Computed values

An O atom (neighbours Ga at 1.84 Å (which has 4 O), Zn at 1.98 Å (4 O), In at 2.11 Å (5 O); 3.14 Å from the defect) at an O vacancy (charge +2; the missing O was bonded to 2 In and 1 Ga; nearest metals In at 2.2 Å, Ga at 2.3 Å, Zn at 2.8 Å and In at 3.3 Å) in low-density amorphous InGaZnO4 (4.75 g/cm³) (1 eV broadening, energy scale calibrated to ZnO's measured peak) was studied in r2SCAN with half a core hole (remark: such values missed their lab check; a learned potential made the glass; includes a lasting rearrangement of the glass), where its leading-edge position of the O K-edge XAS at σ_abs = 0.25 Mb equals 531.89 eV, its E_centroid (O K-edge XAS, 528–548 eV) equals 538.65 eV, its location of the 1st of 2 maxima in the O K-edge absorption cross-section equals 536.5 eV and its E_peak (O K-edge XAS, 2nd of 2 peaks) equals 538.4 eV.